{"compound": "Cd2SnGeAs4", "space_group": "I-4", "system": "hydrogen interstitial", "method": "r2SCAN+rVV10, against HSE06's band edges", "ΔE_form(H_i, q = +1) at the VBM [eV]": 1.03}
{"compound": "6H-rubidium magnesium chloride", "method": "r2SCAN+rVV10", "E_f [eV per atom]": -2.3}
{"compound": "Hf3ZrC4", "space_group": "Pm-3m", "system": "neutral carbon-site vacancy, C-rich regime", "method": "DFT (r2SCAN)", "E_f [eV]": 1.4}
{"compound": "SrPd4Te2", "space_group": "P42/mnm", "system": "(211) surface", "method": "DFT (r2SCAN)", "DFT-r2SCAN adsorption energy of atomic oxygen [eV]": 0.93, "r²SCAN adsorption energy of CO [eV]": -1.59, "E_ads(O) − E_ads(CO) (r²SCAN) [eV]": 2.515}
{"compound": "Ca2TaMoO6", "space_group": "P21/m", "system": "(10-1) surface", "method": "r2SCAN+U", "surface energy [J/m²]": 1.4}
{"compound": "Co5Al4Ge", "space_group": "P4/mmm", "method": "DFT (r2SCAN)", "remark": "the magnetic order is undecided", "maximum on-site magnetic moment [Bohr magnetons]": 0.82, "spontaneous magnetization [T]": 0.00, "absolute spin polarisation at the Fermi level [%]": 0.00}
{"compound": "thallium bismuth telluride", "space_group": "R-3m", "system": "neutral thallium-site vacancy, Tl-rich regime", "method": "r2SCAN+rVV10", "E_f [eV]": 1.0}
{"compound": "Nb5Ge4(121)", "space_group": "Pnma", "method": "DFT (r2SCAN)", "surface energy [J/m²]": 1.6}
{"compound": "Th2SnN2", "space_group": "I4/mmm", "method": "DFT (r2SCAN)", "G [GPa]": 35, "E-modulus [GPa]": 88}
{"compound": "DyNi2P2", "space_group": "I4/mmm", "system": "(103) surface, no spin", "method": "DFT (r2SCAN)", "vacuum work function [eV]": 4.0}
{"compound": "Sr3ZrO5", "space_group": "I4/mcm", "method": "r2SCAN+rVV10", "bulk modulus B0 [GPa]": 75}
{"compound": "Y6CrGe2S14(001)", "space_group": "P1", "method": "band alignment (HSE06, as a correction to r2SCAN+rVV10)", "barrier height min(Φe, Φh) from GaAs at the HSE06 level [eV]": -0.02, "VBO for holes coming from GaAs (HSE06, most stable face) [eV]": -0.02, "HSE06 conduction band offset relative to GaAs for the most stable surface [eV]": 0.27}
{"compound": "pyrite-type magnesium fluoride", "system": "thallium substitutional on magnesium", "method": "the study of a defect (r2SCAN, along one configuration coordinate)", "FWHM of the defect emission band at 300 K [eV]": 0.84, "HR factor of the defect": 33.8}
{"compound": "Ni7SnTa16O48", "space_group": "C2/m", "method": "r2SCAN+U", "maximum on-site magnetic moment [Bohr magnetons]": 1.72, "spontaneous magnetization [T]": 0.17}
{"compound": "Lu3CuO6", "space_group": "P-1", "method": "r2SCAN+U", "total magnetic moment per atom [μB per atom]": 0.0}
{"compound": "La9Al5Se21", "space_group": "R3", "method": "r2SCAN+U ΔSCF, scaled to measurement", "estimated lowest 4f→5d absorption energy of Ce³⁺ [eV]": 2.77}
{"compound": "MgCdO2", "space_group": "R-3m", "system": "neutral oxygen-site vacancy, O-rich regime", "method": "DFT (r2SCAN)", "E_f [eV]": 4.3}
{"compound": "zircon-type scandium vanadate", "method": "DFT (r2SCAN)", "elongation of the equilibrium crystal habit": 1.28, "equilibrium morphology flatness": 1, "area fraction of the dominant facet family in the Wulff shape [%]": 45, "weighted surface energy γ̄ (Wulff shape) [J/m²]": 0.739, "formation energy at a particle size of 5 nm [eV per atom]": -3.078, "sphericity of the equilibrium crystal shape": 0.89}
{"compound": "Y3Fe2Si3", "space_group": "Cmcm", "method": "DFT (r2SCAN)", "G [GPa]": 69, "E-modulus [GPa]": 165}
{"compound": "ZrMoN2", "space_group": "P63/mmc", "method": "DFT (r2SCAN)", "E_f [eV per atom]": -0.9}
{"compound": "Lu2Ni3Si", "space_group": "P63/mmc", "method": "DFT (r2SCAN)", "E_f [eV per atom]": -0.7}
{"compound": "CaCuSn3", "space_group": "Cmmm", "method": "DFT (r2SCAN)", "volumetric mass density [g/cc]": 6.11, "formation energy with respect to competing phases [meV/atom]": 29, "crystal binding energy relative to isolated atoms [eV per atom]": 3.46, "N(EF) [per eV per atom]": 0.30}
{"compound": "K2CuVTe4", "space_group": "Fddd", "method": "DFT (r2SCAN)", "total magnetic moment per atom [μB per atom]": 0.0}
{"compound": "Ti5Al2C3 MAX phase", "method": "DFT (r2SCAN)", "elongation of the equilibrium crystal habit": 1.06, "equilibrium morphology flatness": 1, "area fraction of the dominant facet family in the Wulff shape [%]": 40, "weighted surface energy γ̄ (Wulff shape) [J/m²]": 2.179, "formation energy at a particle size of 5 nm [eV per atom]": -0.609, "sphericity of the equilibrium crystal shape": 0.91}
{"compound": "inverse perovskite Sc3AlC", "method": "r2SCAN+rVV10", "volumetric mass density [g/cc]": 3.18, "formation energy with respect to competing phases [meV/atom]": -144, "crystal binding energy relative to isolated atoms [eV per atom]": 5.52, "N(EF) [per eV per atom]": 0.09}
{"compound": "K2In2B2P4O16(OH)2", "space_group": "P-1", "method": "DFT (r2SCAN)", "bulk modulus B0 [GPa]": 60}
{"compound": "MgB2C2", "space_group": "I4/mcm", "method": "hybrid DFT (HSE06)", "computed bandgap energy [eV]": 1.5}
{"compound": "CuPtTe4", "space_group": "P2/m", "method": "r2SCAN+rVV10, for its lowest face", "specific surface energy [J/m²]": 0.35, "workfunction ϕ [eV]": 4.95}
{"compound": "Pt5CdAs", "space_group": "P4/mmm", "system": "(001) surface", "method": "RPA, on RPBE's structures", "H adsorption energy (RPA) [eV]": -0.48, "ΔE_ads of CO at the RPA level [eV]": -1.26, "ΔE_H* − ΔE_CO* at the RPA level [eV]": 0.79}
{"compound": "Mg17Al12", "space_group": "I-43m", "method": "DFT (r2SCAN)", "cell volume per atom [Å^3/atom]": 20}
{"compound": "W2Fe3Si", "space_group": "P63/mmc", "method": "DFT (r2SCAN)", "total magnetic moment per atom [μB per atom]": 1.2}
{"compound": "ZrMnSb", "space_group": "P4/nmm", "method": "DFT (r2SCAN)", "maximum on-site magnetic moment [Bohr magnetons]": 3.61, "spontaneous magnetization [T]": 0.00, "absolute spin polarisation at the Fermi level [%]": 0.00, "magnetic energy difference ΔE = E_other − EFM (lowest-energy other order) [meV per magnetic atom]": -13}